Simulation summary

| crystal | space group | case | method | result |
|---|---|---|---|---|
| tetragonal Mg2NaAlSe4 | I-42m, #121 | at the lattice parameters of Mg2AgAlSe4 | PBEsol | Voigt–Reuss–Hill shear modulus 10.67 GPa; aggregate Young's modulus Y (VRH) 30.00 GPa; stiffness matrix element C11 63.60 GPa; stiffness matrix element C12 49.43 GPa; stiffness matrix element C13 49.27 GPa |
| monoclinic ZnTeSe4 | P2/c, #13 | - | PET-OMAD-S (machine-learned potential) | Voigt–Reuss–Hill shear modulus 7.81 GPa; aggregate Young's modulus Y (VRH) 21.04 GPa; polycrystalline Poisson's ratio ν (Hill average) 0.347; vL (polycrystal) 2.517 km/s; transverse elastic wave velocity in the polycrystal 1.218 km/s; Debye temperature from elastic wave velocities 136.2 K |